Calculated properties

compound, space group, functional, result
Ni4PdPt4, I4/mmm, HSE06 hybrid DFT, calculated bandgap 0.00 eV
Sr2Pd6BiSb, C2/m, r2SCAN meta-GGA, volume-specific absorption cross-section σ_abs/V of a small sphere in H₂O (400–700 nm) 20 μm²/μm³; volume-specific absorption cross-section σ_abs/V of a small sphere in H₂O (700–1350 nm) 7.0 μm²/μm³